First-principles data

With MACE-MPA-0+D3(BJ) (machine-learned potential), we obtain for indium gallium aluminum phosphide (InGa₃Al₄P₈) [R3m] a V/N of 20.9 Å^3/atom.
Calculations on the Pt-Al compound PtAl [P6₃/mmc] with OFR2 yield a V/N of 16.5 Å^3/atom.
Calculations on magnesium zinc selenide (MgZnSe₂) [I-42d] with WC yield a V/N of 25.0 Å^3/atom.
Calculations on Zr2V2B3 [C2/m] (+2% biaxial strain in the (010) plane) with MACE-MPA-0 (machine-learned potential) yield a V/N of 14.2 Å^3/atom.